3C-silicon carbide in F-43m, no. 216, chlorine substituting for carbon, q = +2, S = 1/2, n$_{def}$ = 1 × 10²⁰ cm⁻³, no scattering by free electrons or holes by PBEsol (partly with r2SCAN force constants) + T-matrix and Boltzmann transport (remark: the same calculation in r2SCAN missed its lab check on dopants that give free carriers; the defect's scattering is probably a little low; leaves out scattering by the defect's spin or reorientation; may not be converged in the phonon mesh; from a small supercell, whose images affect the defect strongly) => reduction in lattice thermal conductivity at 300 K 53 %, thermal resistivity increment ΔW (300 K) 2.4 m K/kW